DFT results

compound & symmetry & method & remark & highest Γ-point phonon frequency [1/cm] \\
\hline
tetragonal Sr$_{2}$Au$_{2}$CoO$_{2}$Se$_{2}$ & I4/mmm & SevenNet-l3i5 (machine-learned potential) & without LO-TO splitting & 332 \\
tetragonal ordered Mg$_{0.5}$Hg$_{0.5}$SnP$_{2}$ & I-4 & PET-OMAD-S (machine-learned potential) & without LO-TO splitting & 366 \\